Calculated properties

Q: What does DFT-r2SCAN give for In$_{4}$Hg$_{4}$PtAc$_{2}$ (P4/mmm)?
A: The formation energy is -0.53 eV atom⁻¹.